When the (Li(Ga)–Hᵢ) defect complex in β-Ga₂O₃ (Ga site surrounded by 4 O atoms averaging 1.84 Å away, m_tot(q = 0) = 1 μB, m_tot(q = -1) = 0 μB) is calculated with r2SCAN (remark: from an extrapolated curve; such barriers missed their lab check, and real ones can be far lower), the electron capture barrier from Marcus theory (initial charge state 0) is 0.68 eV.
When an O atom (bonded to 2 In and 2 Zn; 2.98 Å from the defect) at an O vacancy holding one H (charge -1; as H on metal; the missing O was bonded to 1 In and 3 Zn; nearest metals Zn at 1.7 Å, Zn at 1.9 Å, In at 2.0 Å, Zn at 2.1 Å and Zn at 3.3 Å) in a-In–Ga–Zn–O with cation ratio In:Ga:Zn = 3:1:2 is calculated with r2SCAN (remark: not checked against measurements; a learned potential made the glass; it may ionize in a larger cell; metals trap two of the electrons, and in HSE06 such forms are almost never as stable as charge +1; without the cell's charged background, about 0.2 eV higher per unit of positive charge; with the core hole its sign may differ), the initial-state O 1s binding energy relative to the average for oxygen in the defect-free film is 0.21 eV and the initial-state chemical shift of the O 1s XPS binding energy from the same atom's defect-free value is 0.07 eV.